First-principles data

Calculations on Li₄CaP₂ (#166) with r2SCAN meta-GGA yield an electron effective mass m* of 0.47 m0.